First-principles data

Formula	System	Theory	Remark	ΔEb(Hf 4f7/2) with respect to Hf with 4 N nearest neighbors in gaseous Hf[N(CH3)2]4 [eV]
α-cristobalite SiO2(101) surface with 4.9 single silanol groups per nm²	Hf atom (in C6H19GaHfN3O2; bonded to O and 3 N) of the adsorbed product of the step Ga-O-H* + Hf(NMe2)4 → Ga-O-Hf(NMe2)3* + HNMe2 (earlier: GaMe3 binds at O-H and loses Me as CH4, then H2O replaces the grafted group's Me with OH, releasing CH4 (twice)), adsorbed at an areal density of 0.61/nm²	PBEsol ΔSCF on r²SCAN+rVV10 geometries	not checked against measurements; the product may have lower forms; less sure for a transition metal in a compound	0.61